We ran DFT-HSE06 on the S<sub>O</sub>-C<sub>Si</sub> associate in α-quartz SiO<sub>2</sub> (remark: C_Si–S_O can rearrange into a lower defect) and found that its transition level ε(+1/0) measured from the VBM is 2.00 eV, its transition level ε(+1/0) measured down from the CBM is 5.78 eV, its transition level ε(0/-1) measured from the VBM is 7.24 eV and its transition level ε(0/-1) measured down from the CBM is 0.55 eV.

When Zn migration by the vacancy mechanism in CdZnSe2 (space group P-4m2) (charge: 2, path: the easiest that leads in all three directions) is calculated with r2SCAN+rVV10 on a learned potential's paths, the migration energy for three-dimensional diffusion on the ion's own sublattice alone is 1.75 eV.

We ran r2SCAN with HSE06 band edges on a Sr<sub>i</sub> center in β-SrCN<sub>2</sub> (space group R-3m, No. 166) (remark: further charges may be stable) and found that its transition level ε(+2/+1) measured from the VBM is 2.15 eV, its transition level ε(+2/+1) measured down from the CBM is 2.23 eV, its transition level ε(+1/0) measured from the VBM is 3.44 eV and its transition level ε(+1/0) measured down from the CBM is 0.95 eV.

We ran r2SCAN+rVV10 with HSE06 band edges on a W<sub>Sb</sub> center in CuSbS<sub>3</sub> (space group R-3, No. 148) and found that its zero-phonon energy for hole capture at a centre of charge 0 is 0.63 eV, its d<sub>FC</sub> (hole capture, initial charge state 0) is 0.08 eV, its luminescence band maximum for radiative capture of a hole by the defect with charge 0 is 0.55 eV and its FWHM at 300 K of the luminescence from hole capture by a centre of charge 0 is 0.15 eV.

We ran DFT-r2SCAN on the (010) surface of BaVS3 (space group Cc) (ending in S over Ba) and found that its vertical relaxation of surface sulfur (negative towards the centre of the slab) is 0.06 angstrom.

We ran r2SCAN+U on a learned potential's paths on vacancy-mediated zinc self-diffusion in Zn<sub>2</sub>MnTa<sub>2</sub>O<sub>8</sub> (space group C2/c, No. 15) (ion charge: 2, path: the easiest) and found that its migration energy is 0.72 eV.

We ran DFT-r2SCAN on the (10-1) surface of V2CuAl (space group P21/m) (ending in Al over Cu and, on the other side, ending in V over V) and found that its mean specific surface energy is 2.32 J/m^2 and its isotropic part of the mean tensile surface stress is 2.2 N/m.

When a Sb<sub>Sc</sub> center in ScSbSe<sub>3</sub> (space group R3m, No. 160) (at the chemical potential limit most favorable to the defect) is calculated with r2SCAN+rVV10 with HSE06 band edges (remark: further charges may be stable; Its formation energy is below zero at every Fermi level, so either the crystal takes up this defect in bulk, or a competing phase that would limit it isn't listed), the midgap formation energy is -0.18 eV.

When a V<sub>Sn</sub> center in MgSn<sub>2</sub>O<sub>5</sub> (space group Cmcm, No. 63) is calculated with DFT-HSE06, the transition level ε(-2/-3) measured from the VBM is 2.98 eV and the transition level ε(-2/-3) measured down from the CBM is 0.62 eV.

We ran DFT-r2SCAN on half-Heusler TiIrSb (100) (a half layer of Ir termination above TiSb) and found that its surface energy is 2.02 J/m^2.

We ran DFT-r2SCAN on Y<sub>2</sub>Sc<sub>4</sub>Al<sub>3</sub>C<sub>3</sub> (space group C2/c, No. 15) and found that its E<sub>f</sub> is -0.56 eV atom⁻¹.

We ran r2SCAN+rVV10 on InGeTe<sub>2</sub> (0001) (space group R-3m, No. 166) (a half layer of Ge termination above Te) and found that its surface energy is 0.41 J/m^2.

We ran DFT-r2SCAN on 6H-perovskite Ba<sub>3</sub>NiIr<sub>2</sub>O<sub>9</sub> (0001) (Ni termination above BaO<sub>3</sub>) and found that its vacuum work function is 4.17 eV.

When a Ca<sub>Y</sub> center in Y<sub>2</sub>(CO<sub>3</sub>)<sub>3</sub> (space group I2<sub>1</sub>3, No. 199) is calculated with r2SCAN with HSE06 band edges (remark: further charges may be stable), the transition level ε(0/-1) measured from the VBM is 2.18 eV and the transition level ε(0/-1) measured down from the CBM is 5.55 eV.

When melilite-type Ca<sub>2</sub>BeSi<sub>2</sub>O<sub>7</sub> (110) (SiO termination above 2 O, from the bulk band edges) is calculated with DFT-HSE06, the E<sub>vac</sub> − E<sub>CBM</sub> is 1.42 eV.

We ran DFT-HSE06 on Ba<sub>6</sub>SrZr(BO<sub>3</sub>)<sub>6</sub> (11-20) (space group R-3, No. 148) (a half layer of Ba<sub>2</sub>O<sub>2</sub> termination above Ba, from the bulk band edges) and found that its E<sub>vac</sub> − E<sub>CBM</sub> is -1.21 eV.